Calculated properties

A surface W atom (bonded to 10 W, and to Si and Cl of the adsorbate; 0.1 Å above the adsorbate-free surface's top heavy atom) beside reacted SiCl2 (split into ClSi (on W) and Cl (on W)) on bare W(110) (coverage 0.88 per nm²) was studied in r2SCAN+rVV10 (remark: other products may be lower), where its d_min(W–W) equals 2.71 Å, its length of the longest tungsten–tungsten bond equals 3.33 Å, its interatomic distance of the W-Si bond (substrate to adsorbate) equals 2.46 Å and its interatomic distance of the W-Cl bond (substrate to adsorbate) equals 2.58 Å.